{"formula": "Cu2HfIn", "sg": "Fm-3m", "xc": "r2SCAN, for the best-conducting or the mean polarisation", "remark": "above a zero of ε1 at 1.14 eV that is too damped to count", "Epl of the lowest plasmon mode (best-conducting or average polarization) [eV]": 13.84}
{"formula": "CdAlSbSe", "sg": "Pmn2_1", "xc": "r2SCAN+rVV10", "ρ [g cm⁻³]": 4.95, "E_compound − E_competing phases [meV/atom]": -12, "atomisation energy per atom [eV/atom]": 3.15}